r2SCAN run on Ni2Al3 [P-3m1], interstitial I, another low site, I takes a site of Al and pushes that atom out, I next to 5 Ni and 6 Al, host Al displaced off the lattice sites, 0.28 Å from the nearest ideal Al site finished: closest I-Ni contact = 2.42 Å, closest I-Al contact = 2.80 Å